AgCN (R3m) by DFT-HSE06 => theoretical band gap Eg 4.16 eV